1. InAlCl6 [No. 5], 2D slab, 1 layer: HISS calculated E_g 6.15 eV
2. Na4MoN2SO [No. 1]: DFT-PBEsol hole conductivity effective mass (directional harmonic mean) 4.331 m_e
3. tribarium silicate [No. 140], point defect Au_Si, 1 in 4: HISS calculated E_gap (HOMO-LUMO) 2.103 eV, total spin moment per cell 1 μB, maximum spin magnetic moment on a single atom 0.876 μB
4. InBP2 (11-20) [No. 156], 5.4 Å film: DFT-r2SCAN ionisation energy 4.98 eV
5. Rh3Si [No. 140], point defect Al_Si, 1 in 8: DFT-r2SCAN cell parameter a 5.175 angstrom, c-axis lattice parameter 7.995 angstrom, mean distance between the dopant and its 8 nearest neighbours 2.549 angstrom, change in cell volume per atom 0.383 %
6. Ag2CdSiTe4 (100) [No. 121], 9.4 Å film: MACE-MPA-0+D3(BJ) (machine-learned potential) surface energy γ 0.65 J/m^2
7. LaAgSeTe [No. 166], point defect Bi_Se, 1 in 8: GW (G0W0 from r2SCAN) calculated width of the largest electronic gap close to E_F 0.636 eV
8. MgLa2 (001) [No. 63], 8.6 Å film: DFT-HSE06 calculated E_g 0.00 eV